DFT results

| Formula | Space group | System | experiment | Method | Remark | Result |
|---|---|---|---|---|---|---|
| anti-Th3P4-type Tb4Bi3 | - | - | - | r2SCAN+rVV10 | - | formation energy -0.96 eV per atom |
| monoclinic Zr2NiGa3 | Cm, no. 8 | - | - | r²SCAN | - | magnetic moment 0.00 μB per atom |
| orthorhombic UTiNb2O10 | Fddd, no. 70 | - | - | r²SCAN | - | shear modulus 50 GPa; Young's modulus 131 GPa |
| tetragonal AgAlGeSe4 | I-4, no. 82 | - | - | r2SCAN+rVV10 | - | density 5.00 g/cm³; energy above competing phases -8 meV/atom; cohesive energy 3.66 eV/atom |
| Sr2HfO4 | P42/ncm | - | - | HSE06, with r2SCAN's spin-orbit correction | - | calculated band gap in the photodiode 5.41 eV |
| Sr-åkermanite (Sr2MgSi2O7) | - | (102) slab | - | r²SCAN | perhaps lowered by a distortion | surface energy 1.15 J/m² |
| monoclinic InVO4 | C2/m | - | InVO4 (phase not stated): density 4.61 g/cm³ (crystalline phase) | r²SCAN | - | density 4.60 g/cm³; energy above competing phases 24 meV/atom; cohesive energy 5.33 eV/atom |
| PbLa2O2 | I4/mmm | - | - | r2SCAN+rVV10, from the optical spectrum | - | plasma energy of the free electrons 4.23 eV |
| rhombohedral Ni6Ir7 | R-3m, no. 166 | - | - | r²SCAN | - | volume 14.5 Å³ per atom |
| tetragonal Zr3Tc2Zn | P4/mmm, no. 123 | - | - | r²SCAN | - | density 8.22 g/cm³; energy above competing phases 1 meV/atom; cohesive energy 5.60 eV/atom; states at Fermi level 0.73 per eV per atom |
| Cd3SeS2 | Imm2 | - | - | r²SCAN | - | volume 26.5 Å³ per atom |
| trigonal ZrS2 | P-3m1, no. 164 | temperature: 300 | thermal conductivity 2.22 W/(m K) | Boltzmann equation in PET-OMAD, on a structure that the potential relaxed and DFT didn't | - | share of the lattice thermal conductivity that is tunnelling between modes at 300 K by the Boltzmann equation in a learned potential 1.00 %; share of the heat-carrying phonons' scattering that is by four-phonon collisions at 300 K by the Boltzmann equation in a learned potential 8.0 %; free path beyond which half of the heat is carried at 300 K by the Boltzmann equation in a learned potential 49.2 nm; lattice thermal conductivity along a at 300 K by the Boltzmann equation in a learned potential 15.41 W/(m K); lattice thermal conductivity along b at 300 K by the Boltzmann equation in a learned potential 15.41 W/(m K); lattice thermal conductivity along c at 300 K by the Boltzmann equation in a learned potential 1.84 W/(m K) |
| orthorhombic V5InC2 | Immm, no. 71 | - | - | r²SCAN | - | depth of absorption at 30.4 nm by TDDFT 16.6 nm; depth of absorption at 58.4 nm by TDDFT 9.5 nm; reflectance at 30.4 nm by TDDFT 0.56 %; reflectance at 58.4 nm by TDDFT 13.9 % |
| MoIn4 | Im-3m | compare: elements | - | DFT-LDA | - | volume in LDA 24.43 Å³ per atom; formation energy in LDA 0.013 eV per atom |
| monoclinic Rb2Ti2O5 | C2/m, no. 12 | temperature: 300 | - | r²SCAN | - | lattice thermal conductivity in its best direction at 300 K by the Boltzmann equation in r2SCAN 2.55 W/(m K); mean lattice thermal conductivity with one isotope of each element at 300 K by the Boltzmann equation in r2SCAN 1.89 W/(m K); share of the heat-carrying phonons' scattering that is by four-phonon collisions at 300 K by the Boltzmann equation in r2SCAN 21.9 %; free path beyond which half of the heat is carried at 300 K by the Boltzmann equation in r2SCAN 2.4 nm; lattice thermal conductivity along a at 300 K by the Boltzmann equation in r2SCAN 1.95 W/(m K); lattice thermal conductivity along b at 300 K by the Boltzmann equation in r2SCAN 2.55 W/(m K) |
| MgFeBr4 | P-1 | - | - | r2SCAN+U | - | formation energy -1.28 eV per atom |
| monoclinic Sc4OsCl4 | C2/c, no. 15 | - | - | r2SCAN with the gap of HSE06, with independent particles | - | film's extinction coefficient k at 193 nm 0.90; film's refractive index n at 193 nm 1.68 |
| HoPtIn | P-62m | - | - | r²SCAN | - | volume 21.3 Å³ per atom |
| RbTlCl4 | I41/a | - | - | HSE | - | calculated least direct gap 3.78 eV |
| LiTl(CN)4 | P-43m | - | - | G0W0 from r2SCAN | - | calculated band gap by G0W0, as the ionisation rates use it 8.13 eV; holes' onset of fast impact ionisation by G0W0 16.3 eV; lifetime of electrons 15 eV above the conduction bottom by G0W0 2.13 fs |
| gamma-CoV2O6 | P-1 | - | - | r2SCAN+U | - | calculated least direct gap 2.07 eV |
| tetragonal La2ZnBi4 | P-4m2, no. 115 | - | - | linear response in PBEsol, with spin-orbit coupling | - | electron-phonon coupling λ, with spin-orbit coupling 0.37 |
| orthorhombic Y3AlS6 | Cmc21, no. 36 | - | - | perturbation theory (r2SCAN) | - | electronic permittivity, as AMSET was given it 5.7 |
| tetragonal MgGa2GeN4 | I-42m, no. 121 | - | - | r2SCAN+rVV10 | - | volume 11.5 Å³ per atom |
| orthorhombic SrNd3Ni2O8 | Amm2, no. 38 | - | - | r2SCAN+U | - | volume 12.7 Å³ per atom |
| c-BAs | - | - | - | B3LYP | - | magnetic moment 0.00 μB per atom |
| Ca3Pd7Si4 | C2/m | - | - | phonons alone in r2SCAN, at 300 K | - | mean free path of electrons at 300 K in r2SCAN 5.2 nm |
| triclinic Fe7O4(PO4)4 | P-1, no. 2 | gap: HSE06, wavelength: 589, thickness: 200 | - | r2SCAN+U with independent particles and HSE06's gap, at long wavelengths | - | long-wave refractive index by independent particles 2.05; long-wave birefringence by independent particles 0.311 |
| orthorhombic Sr7Pb3N2 | Cmmm, no. 65 | - | - | r²SCAN | - | volume 29.6 Å³ per atom |
| tetragonal TiSn2O6 | P42/mnm, no. 136 | - | - | r2SCAN+rVV10 | - | formation energy -2.40 eV per atom |
| hexagonal Ba3Sr3Bi2N2 | P63/mmc, no. 194 | - | - | r2SCAN+rVV10 with the gap of HSE06, with independent particles | - | highest principal long-wave refractive index 2.99; energy of the single oscillator that stands for its dispersion 3.3 eV |
| triclinic AgSe6Br2 | P-1, no. 2 | - | - | HSE | - | formation energy -0.09 eV per atom |